{"formula": "interstitial H near the a-Al₂O₃/a-SiO₂ interface", "case": "distance to interface 1 = 0.7 Å, in a-SiO₂, CN(O) = 1 at q = +1, CN(Al) = 2 at q = -1", "xc": "DFT-HSE06", "remark": "one site in one model; shallow levels aren't counted; its depth differs with its charge", "stable charge with the Fermi level at the VBM of amorphous Al2O3 [e]": 1, "stable charge with the Fermi level at the CBM of amorphous Al2O3 [e]": -1}